Simulation summary

| Formula | Symmetry | Method | Remark | Formation energy [eV/atom] |
|---|---|---|---|---|
| monoclinic TiAl₃N₄ (titanium aluminum nitride) | Pm | PBEsol | - | -1.38 |
| monoclinic YMn₂O₄ (yttrium manganese oxide) | C2/c | PBE | not the ground state | -2.21 |